First-principles data

* CeNiB2O6 [R-3, no. 148], wavelength: 589: HSE06 with independent particles, at 589 nm sub-direct-gap refractive index at 589 nm calculated with the HSE06 hybrid functional 2.04, 589 nm birefringence with the HSE06 hybrid functional (if the photon energy is less than the direct gap) 0.075